crystal; space group; functional; K_0 [GPa]
ordered Ga0.25Al0.75N; I-42m; r²SCAN; 207